Computed values

crystal	symmetry	case	theory	result	measured
Sc2InAlN4	R-3m	+0.75% (0001) biaxial strain	r2SCAN	lattice constant a 3.179 Å; lattice constant c 30.46 Å; density 5.378 g/cm³; mean distance to the nearest neighbour 2.209 Å; shortest distance from N to its first shell of neighbours 2.150 Å; longest distance from N to its first shell of neighbours 2.298 Å	-
MgIn2HfO6	R3	uniaxial strain ∥ [11-20]: -1.5%	HSE06	lattice constant a 5.390 Å; lattice constant c 14.48 Å; density 7.308 g/cm³; mean distance to the nearest neighbour 2.059 Å; shortest distance from Mg to its first shell of neighbours 2.050 Å; longest distance from Mg to its first shell of neighbours 2.228 Å	-
Ag2ZnSiS4	I-4	-0.8% uniaxial strain along [110]	HSE06	lattice constant a 5.699 Å; lattice constant c 10.36 Å; density 4.318 g/cm³; mean distance to the nearest neighbour 2.270 Å; shortest distance from Ag to its first shell of neighbours 2.549 Å; longest distance from Ag to its first shell of neighbours 2.602 Å	unstrained Ag2ZnSiS4 (monoclinic, Pc): density = 4.366 g/cm³ (calculated from X-ray cell)
GaAlSb2	P3m1	-	HSE06	lattice constant a 4.341 Å; lattice constant c 7.146 Å; density 4.845 g/cm³; mean distance to the nearest neighbour 2.662 Å; shortest distance from Al to its first shell of neighbours 2.662 Å; longest distance from Al to its first shell of neighbours 2.682 Å	-